DFT results

wurtzite InSb (space group P63mc), +0.75% shear strain between [0001] and [11-20] by r2SCAN meta-GGA -> lowest optical phonon at the zone centre (negative if imaginary) 31.61 cm⁻¹
Mg$_4$SeTe$_3$ (space group P3m1, no. 156) by DFT (PBE) -> lowest optical phonon at the zone centre (negative if imaginary) 31.50 cm⁻¹, mean electronic relative permittivity 5.335, long-wavelength refractive index (mean over directions) 2.310
GeSi$_2$ (space group C2/m, no. 12), +3.6% uniaxial deformation along [100] by GFN1-xTB (tight binding) -> lowest optical phonon at the zone centre (negative if imaginary) 89.55 cm⁻¹
Ru$_2$Cu$_2$AsSb (space group P4mm, no. 99) by PET-OMat-S (machine-learned potential) -> lowest optical phonon at the zone centre (negative if imaginary) 92.07 cm⁻¹
InAl$_3$P$_4$ (space group P$\bar{4}$3m, no. 215), -1% uniaxial deformation along [001] by GFN1-xTB (tight binding) -> lowest optical phonon at the zone centre (negative if imaginary) 78.07 cm⁻¹
GaInSe$_2$ (space group P6$_3$mc, no. 186) by DFT-LDA -> lowest optical phonon at the zone centre (negative if imaginary) 20.61 cm⁻¹
LiAsO$_2$ (space group R$\bar{3}$m, no. 166) by PBE+D3(BJ) -> lowest optical phonon at the zone centre (negative if imaginary) -189.7 cm⁻¹
CdZnS2 (space group P3m1), -2% biaxial strain in the (11-20) plane by PET-OMAD-S (machine-learned potential) -> lowest optical phonon at the zone centre (negative if imaginary) 49.07 cm⁻¹
cadmoselite (CdSe), under uniaxial strain of +3% in the [11$\bar{2}$0] direction, other dimensions fixed by DFT (PBE) -> lowest optical phonon at the zone centre (negative if imaginary) 32.30 cm⁻¹
wurtzite InAs (space group P6$_3$mc, no. 186) by DFT (PBE) -> lowest optical phonon at the zone centre (negative if imaginary) 37.61 cm⁻¹
Al$_4$SbAs$_3$ (space group P$\bar{4}$3m, no. 215), +0.75% (001) biaxial strain by PET-OMAD-S+D3(BJ) (machine-learned potential) -> lowest optical phonon at the zone centre (negative if imaginary) 70.80 cm⁻¹
HfWN2 (space group P-6m2) by SevenNet-0 (machine-learned potential) -> lowest optical phonon at the zone centre (negative if imaginary) 56.19 cm⁻¹
MgTi2O4 (space group I4/mmm) by SevenNet-0 (machine-learned potential) -> lowest optical phonon at the zone centre (negative if imaginary) -234.2 cm⁻¹
Mo$_2$SeTe$_3$ (space group P3m1, no. 156), +1% uniaxial deformation along [0001] by rVV10 -> lowest optical phonon at the zone centre (negative if imaginary) 21.32 cm⁻¹
GaI$_3$, nanosheet, lattice fixed to that of InI$_3$ by r2SCAN meta-GGA -> lowest optical phonon at the zone centre (negative if imaginary) -40.71 cm⁻¹
ZrTiO4 (space group I-4m2), -1.5% uniaxial strain along [001] by CHGNet 0.3.0 (machine-learned potential) -> lowest optical phonon at the zone centre (negative if imaginary) -224.2 cm⁻¹